crystal & functional & remark & migration energy of the In–vacancy pair on Rh sites [eV] \\
\hline
indium diffusion in the Rh lattice & DFT (PBEsol) & the same calculation in r2SCAN missed its lab check & 2.02 \\